MACE-MPA-0 (machine-learned potential) run on rhombohedral Nb3CN2 [R32] finished: shear modulus (Hill average) = 123.1 GPa, Young's modulus (Hill average) = 329.6 GPa, elastic constant C11 = 539.1 GPa, elastic constant C12 = 243.2 GPa, elastic constant C13 = 203.4 GPa, elastic constant C33 = 694.2 GPa
GGA-PBEsol run on rhombohedral Sc3In2N5 [R-3m] finished: energy of formation = -1.16 eV per atom